Simulation summary

Pb3Bi (Pm-3m), resistance: 4, gap: 1.91 by a qubit's simulation → qubit's frequency 49.3 GHz
fcc elemental lead, resistance: 4, gap: 0.97 by a qubit's simulation → qubit's frequency 34.9 GHz